Computed values

1. gaseous Zn4(OtBu)4(Et)4, from the crystal with space group P-1, 2 formula units per primitive cell, an ordered model of a disordered crystal: rev-vdW-DF2 magnitude of the molecular dipole 0.08 D, mean Zn–C bond distance 1.977 Å, mean Zn–O bond distance 2.100 Å
2. gaseous Co(SiCl3)(CO), name: carbonyl(trichlorosilyl)cobalt: ωB97M-V without VV10//ωB97X-D3(BJ) permanent dipole moment (PDM) 6.44 D
3. gaseous BCl(OtBu), name: (tert-butoxo)chloroboron: ωB97M-V without VV10//ωB97X-D3(BJ) permanent dipole moment (PDM) 3.11 D
4. free pair of neutral calcium and copper atoms, lowest electronic state found, positive if the Cu end is positive: scalar-relativistic r²SCAN μ(R = 0.5 Å) -1.10 D, μ(R = 0.6 Å) -1.57 D, μ(R = 0.7 Å) -3.25 D, μ(R = 0.8 Å) -4.11 D, μ(R = 0.9 Å) -4.80 D, μ(R = 1 Å) -5.36 D
5. gaseous Mo(iPrCp)2, name: bis(isopropylcyclopentadienyl)molybdenum: ωB97M-V without VV10//ωB97X-D3(BJ) permanent dipole moment (PDM) 0.80 D
6. gaseous AsCl2(SMe), name: dichloro(methanethiolato)arsine: ωB97M-V without VV10//ωB97X-D3(BJ) permanent dipole moment (PDM) 1.24 D
7. gaseous Zn(tmeda)(C3H9SiTe)2 (C3H9SiTe has SMILES C[Si](C)(C)[Te-]), from the crystal with space group P21/c, 4 formula units per primitive cell, an ordered model of a disordered crystal: rev-vdW-DF2 magnitude of the molecular dipole 6.11 D, mean Zn–Te bond distance 2.571 Å, mean Zn–N bond distance 2.268 Å
8. gaseous Mo(NEt2)4: PBE0-D3(BJ) dipole moment of the molecule, μ 0.00 D, energy of the highest occupied molecular orbital -3.87 eV, calculated ΔE_HOMO-LUMO 3.61 eV, zero point energy 1457.5 kJ mol⁻¹, absolute entropy at 298 K (standard state) 782 J/(mol K), harmonic frequency of the strongest IR band 3124 cm^-1
9. gaseous SiMe2(iPr), name: isopropyldimethylsilicon: ωB97M-V without VV10//ωB97X-D3(BJ) permanent dipole moment (PDM) 0.61 D
10. free pair of neutral helium and bismuth atoms, lowest electronic state found, positive if the Bi end is positive: scalar-relativistic r²SCAN μ(R = 2.4 Å) -0.84 D, μ(R = 2.6 Å) -0.60 D, μ(R = 2.8 Å) -0.43 D, μ(R = 3 Å) -0.30 D, μ(R = 3.25 Å) -0.18 D
11. gaseous ZnCl2: ωB97X-D3(BJ) electric dipole magnitude 0.03 D
12. free pair of neutral nickel and barium atoms, lowest electronic state found, positive if the Ba end is positive: scalar-relativistic r²SCAN μ(R = 0.3 Å) -1.15 D, μ(R = 0.35 Å) -0.45 D, μ(R = 0.4 Å) -0.54 D, μ(R = 0.45 Å) 0.06 D, μ(R = 0.5 Å) -0.06 D, μ(R = 0.6 Å) -1.65 D
13. gaseous Ti(CF3)(NMe2)3: PBE0-D3(BJ) dipole moment of the molecule, μ 4.56 D, energy of the highest occupied molecular orbital -6.62 eV, calculated ΔE_HOMO-LUMO 5.66 eV, zero point energy 679.7 kJ mol⁻¹, absolute entropy at 298 K (standard state) 595 J/(mol K), harmonic frequency of the strongest IR band 2987 cm^-1
14. gaseous ScCp2(iPr): PBE0-D3(BJ) dipole moment of the molecule, μ 0.86 D, energy of the highest occupied molecular orbital -5.55 eV, calculated ΔE_HOMO-LUMO 4.43 eV, zero point energy 683.9 kJ mol⁻¹, absolute entropy at 298 K (standard state) 495 J/(mol K), harmonic frequency of the strongest IR band 804 cm^-1
15. gaseous GaMe2(NMe2), name: (dimethylamido)dimethylgallium: ωB97M-V without VV10//ωB97X-D3(BJ) permanent dipole moment (PDM) 0.19 D
16. free pair of neutral bromine and palladium atoms, lowest electronic state found, positive if the Pd end is positive: scalar-relativistic r²SCAN μ(R = 0.7 Å) 0.18 D, μ(R = 0.8 Å) -1.27 D, μ(R = 0.9 Å) -0.76 D, μ(R = 1 Å) 0.05 D, μ(R = 1.1 Å) 0.83 D, μ(R = 1.2 Å) 0.61 D
17. gaseous YEtCl2: PBE0-D3(BJ) dipole moment of the molecule, μ 3.23 D, energy of the highest occupied molecular orbital -6.94 eV, calculated ΔE_HOMO-LUMO 4.86 eV, zero point energy 168.5 kJ mol⁻¹, absolute entropy at 298 K (standard state) 394 J/(mol K), harmonic frequency of the strongest IR band 2578 cm^-1
18. gaseous CF2ClCF2Cl, name: 1,2-dichlorotetrafluoroethane: ωB97M-V without VV10//ωB97X-D3(BJ) permanent dipole moment (PDM) 0.00 D, mean static electronic polarizability ⟨α⟩ 8.64 Å³
19. gaseous ZnH(OiPr), name: hydrido(isopropoxo)zinc: ωB97M-V without VV10//ωB97X-D3(BJ) permanent dipole moment (PDM) 1.02 D
20. free pair of neutral antimony and lanthanum atoms, lowest electronic state found, positive if the La end is positive: scalar-relativistic r²SCAN μ(R = 2.4 Å) 6.66 D, μ(R = 2.6 Å) 7.53 D
21. gaseous Ga(NH3)Cl3, from the crystal with space group Pbca, 8 formula units per primitive cell, hypothetical packing copied from the Al analogue: rev-vdW-DF2 (remark: a free molecule has an imaginary mode) magnitude of the molecular dipole 6.07 D, mean Ga–Cl bond distance 2.160 Å, mean Ga–N bond distance 2.079 Å
22. gaseous Al2(C8H15N2)2(Et)4 (C8H15N2 has SMILES CCC(C)N=C1CCC[N-]1), from the crystal with space group P21/c, 2 formula units per primitive cell: rev-vdW-DF2 magnitude of the molecular dipole 0.91 D, mean Al–N bond distance 1.946 Å, mean Al–C bond distance 2.000 Å
23. gaseous PtH(SiH3)(acac)2, acac: acetylacetonate: ωB97X-D3(BJ) electric dipole magnitude 3.11 D
24. gaseous Pt(CO)4: PBE0-D3(BJ) dipole moment of the molecule, μ 0.00 D, energy of the highest occupied molecular orbital -7.80 eV, calculated ΔE_HOMO-LUMO 6.83 eV, zero point energy 81.7 kJ mol⁻¹, absolute entropy at 298 K (standard state) 411 J/(mol K), harmonic frequency of the strongest IR band 2141 cm^-1